DFT results

When YFe5 (P6/mmm) is calculated with PBEsol, the density of states N(E) averaged over approximately EF ± 0.2 eV is 0.867 states/eV per atom, the spin polarization near EF is 12.59 % and the largest atomic spin magnetic moment is 2.034 μ_B.
When ditantalum pentoxide (Ta2O5) (Cm) (strained +0.75% in shear between [001] and [010]) is calculated with LDA, the direction-averaged hole mass mh (harmonic mean) is 2.230 mₑ, the strain energy is 0.145 meV atom⁻¹ and the σ_shear is 0.499 GPa.